Simulation summary

crystal & space group & system & measured & theory & remark & result \\
\hline
Nb$_{4}$CN$_{2}$ & I4/mmm & - & - & r2SCAN & - & N(E) within ~0.2 eV of E$_{F}$ 0.437 states/eV per atom \\
CsCl-type LiPb & - & - & - & PBE & - & N(E) within ~0.2 eV of E$_{F}$ 0.352 states/eV per atom; average band velocity magnitude at E$_{F}$ 13.80 10⁵ m/s; VRH shear modulus G 12.63 GPa; polycrystalline Young's modulus (Hill) 33.55 GPa; elastic stiffness coefficient c$_{11}$ 46.04 GPa; elastic stiffness coefficient c$_{12}$ 25.97 GPa \\
In$_{2}$Cu & Fm$\bar{3}$m & - & - & PBEsol & - & N(E) within ~0.2 eV of E$_{F}$ 0.332 states/eV per atom; average band velocity magnitude at E$_{F}$ 12.79 10⁵ m/s \\
Re$_{3}$P$_{2}$S$_{3}$ & P$\bar{6}$2m & - & - & r2SCAN & - & N(E) within ~0.2 eV of E$_{F}$ 0.656 states/eV per atom \\
Fe$_{3}$NiP$_{4}$ & Cm & - & - & r2SCAN+rVV10 & doubtful & N(E) within ~0.2 eV of E$_{F}$ 0.339 states/eV per atom; spin polarization ratio near the Fermi energy 0.85 %; highest spin magnetic moment among all atomic sites 1.470 Bohr magnetons \\
4H-copper & P6$_{3}$/mmc & - & - & PBE & - & N(E) within ~0.2 eV of E$_{F}$ 0.312 states/eV per atom; average band velocity magnitude at E$_{F}$ 9.812 10⁵ m/s \\
Cd3Hg3P4 & P-42m & - & - & r2SCAN & - & N(E) within ~0.2 eV of E$_{F}$ 0.219 states/eV per atom \\
platinum & - & at 6 GPa & Pt (Fm-3m) at ambient pressure: plasma energy = 5.1 eV & PBEsol & - & N(E) within ~0.2 eV of E$_{F}$ 1.714 states/eV per atom; average band velocity magnitude at E$_{F}$ 4.498 10⁵ m/s; orientationally averaged unscreened plasma frequency 9.082 eV; directionally averaged resistivity–mean free path product 3.390 10⁻¹⁶ Ω m² \\
Pt$_{4}$AgAuIn$_{2}$ & P4/mmm & - & - & revTPSS & - & N(E) within ~0.2 eV of E$_{F}$ 0.192 states/eV per atom \\
titanium arsenide & P6$_{3}$/mmc & - & - & RPBE & - & N(E) within ~0.2 eV of E$_{F}$ 0.472 states/eV per atom \\
antiperovskite Ti$_{3}$TlC & - & - & - & PBE & - & N(E) within ~0.2 eV of E$_{F}$ 0.823 states/eV per atom \\
LaB$_{2}$C$_{2}$ & P4/mbm & +1% uniaxial strain along [110] & - & vdW-DF-cx & - & N(E) within ~0.2 eV of E$_{F}$ 0.197 states/eV per atom \\
MgPb$_{3}$ & Pm$\bar{3}$m & on the lattice of MgIn3 & - & PBEsol & - & N(E) within ~0.2 eV of E$_{F}$ 0.344 states/eV per atom \\
ferric oxide & R$\bar{3}$c & - & Fe2O3 (α, R-3c): ordered moment = 4.9 μB (for Fe) & PBEsol & - & N(E) within ~0.2 eV of E$_{F}$ 0.794 states/eV per atom; spin polarization ratio near the Fermi energy -95.30 %; highest spin magnetic moment among all atomic sites 0.861 Bohr magnetons \\
HfMo2N3 & P-3m1 & - & - & r2SCAN & - & N(E) within ~0.2 eV of E$_{F}$ 0.490 states/eV per atom \\
HfAg$_{5}$Sn$_{2}$ & Pmm2 & - & - & r2SCAN & - & N(E) within ~0.2 eV of E$_{F}$ 0.379 states/eV per atom \\
Pt$_{3}$RuSiGe$_{3}$ & Pm & - & - & PBE & - & N(E) within ~0.2 eV of E$_{F}$ 0.209 states/eV per atom \\
PdPtSi$_{2}$ & P2$_{1}$/m & -0.5% uniaxial strain along [010] & - & PBEsol & doubtful: the k-mesh, or the interpolation on it, may be too coarse & N(E) within ~0.2 eV of E$_{F}$ 0.239 states/eV per atom \\
copper gallium oxide & R3m & +1.2% biaxial strain in the (10-10) plane & - & PBE+D3(BJ) & - & N(E) within ~0.2 eV of E$_{F}$ 0.343 states/eV per atom; average band velocity magnitude at E$_{F}$ 1.775 10⁵ m/s \\
NiCu$_{2}$Zn & P4/mmm & - & - & PBE & - & N(E) within ~0.2 eV of E$_{F}$ 0.274 states/eV per atom; average band velocity magnitude at E$_{F}$ 6.673 10⁵ m/s \\
MoSiC$_{2}$ & P3m1 & at 8 GPa & - & PBE & - & N(E) within ~0.2 eV of E$_{F}$ 0.419 states/eV per atom \\
TaWS4 & - & sheet & - & PBE & - & N(E) within ~0.2 eV of E$_{F}$ 0.406 states/eV per atom \\
TiMoC$_{2}$ & Pmm2 & - & - & r2SCAN & - & N(E) within ~0.2 eV of E$_{F}$ 0.749 states/eV per atom; average band velocity magnitude at E$_{F}$ 2.758 10⁵ m/s \\
Zr$_{4}$AgCu & C2/m & +1.5% uniaxial strain along [010] & - & PBEsol & - & N(E) within ~0.2 eV of E$_{F}$ 0.656 states/eV per atom; elastic strain energy 1.333 meV/atom; uniaxial tensile stress (negative in compression) 1.501 GPa \\
Pt2Cu3Al3 & P-6m2 & - & - & LAK & - & N(E) within ~0.2 eV of E$_{F}$ 0.437 states/eV per atom \\
Cu$_{6}$GaBi & P$\bar{6}$m2 & -1% biaxial strain in the (0001) plane & - & PBE & - & N(E) within ~0.2 eV of E$_{F}$ 0.310 states/eV per atom; ⟨σ$_{∥}$⟩ (tension positive) -0.755 GPa \\
Ga$_{2}$NAs & R3m & - & - & PBE+SOC & - & N(E) within ~0.2 eV of E$_{F}$ 0.131 states/eV per atom \\
Li$_{3}$Cd & Fm$\bar{3}$m & -0.75% uniaxial strain along [111] & - & PBEsol & doubtful: the k-mesh, or the interpolation on it, may be too coarse & N(E) within ~0.2 eV of E$_{F}$ 0.443 states/eV per atom; average band velocity magnitude at E$_{F}$ 7.820 10⁵ m/s \\
NaCuGaS$_{3}$ & Imm2 & on the lattice of NaCuInS3 & - & PBE+D4 & - & N(E) within ~0.2 eV of E$_{F}$ 0.481 states/eV per atom \\
CoNiIn$_{2}$ & P4/mmm & - & - & WC & - & N(E) within ~0.2 eV of E$_{F}$ 0.551 states/eV per atom; average band velocity magnitude at E$_{F}$ 4.671 10⁵ m/s; spin polarization ratio near the Fermi energy -3.39 %; highest spin magnetic moment among all atomic sites 0.572 Bohr magnetons \\
Si5Ge3Sn2 & R3m & +0.75% biaxial strain in the (0001) plane & - & PBEsol & - & N(E) within ~0.2 eV of E$_{F}$ 0.051 states/eV per atom \\
GaVC2 & P3m1, No. 156 & +1.2% biaxial strain in the (0001) plane & - & r2SCAN & - & N(E) within ~0.2 eV of E$_{F}$ 0.267 states/eV per atom \\